DFT results

Formula & Theory & Volume per atom [A^3/atom] \\
\hline
scheelite-type lithium scandium tetrafluoride & PET-MAD-S 1.6+D3(BJ) (machine-learned potential) & 10.2 \\